Tl2HfI2Br4 (C2/m) by r2SCAN+rVV10 => Br 4p orbital occupancy per atom 5.3, DOS-weighted average of E − E_VBM over occupied Br 4p states -1.89 eV